Computed values

Compound; Space group; System; Method; Result
LiCa2AlSe4 (lithium calcium aluminum selenide); No. 82; -; r²SCAN; ΔHf -1.62 eV per atom
C4H10N2O4; No. 56; biaxially strained by +1% in the (010) plane; rVV10; computed band-gap energy 4.92 eV
intermetallic Ni2AgCuSn4; No. 164; -; r²SCAN; "stiffness matrix element C33 154.6 GPa; stiffness matrix element C44 58.05 GPa; Poisson's ratio from the Hill-averaged bulk and shear moduli 0.324; longitudinal sound velocity vl (polycrystalline) 4.221 km/s; speed of sound (shear waves, polycrystal) 2.153 km/s; Debye temperature from elastic constants 270.5 K"
Heusler TiNi2Ga; Fm-3m; -; SevenNet-0 (machine-learned potential); "stiffness matrix element C11 163.9 GPa; stiffness matrix element C12 171.9 GPa; stiffness matrix element C44 -22.01 GPa"